Computed values

Task: estimate the r2SCAN meta-GGA result for the (201) surface plane of MgPt (P2_13, #198).
Answer: WF 4.11 eV

Q: What does r²SCAN+rVV10 give for the (211) surface plane of FeTe2 (Pa-3, #205)?
A: The WF is 4.94 eV.

Task: estimate the r²SCAN+rVV10 result for the (10-14) surface of BaCdInBi2 (P63/mmc).
Answer: WF 4.05 eV

Q: What does r2SCAN meta-GGA give for the (10-2) surface plane of V6SiC3 (P2_1/m, #11)?
A: The WF is 4.47 eV.

Q: What does r2SCAN meta-GGA give for the (100) surface plane of Fe6GaAl5 (Cmmm, #65)?
A: The WF is 4.53 eV.

Task: estimate the r²SCAN+rVV10 result for the (10-14) surface plane of La2Th3 (R-3m, #166).
Answer: WF 3.32 eV

Task: estimate the r2SCAN meta-GGA result for the (100) surface plane of CoZn (P4/mmm, #123).
Answer: WF 4.34 eV

Task: estimate the r2SCAN meta-GGA result for the (112) surface plane of Mn2AlGe (I4/mmm, #139).
Answer: WF 4.42 eV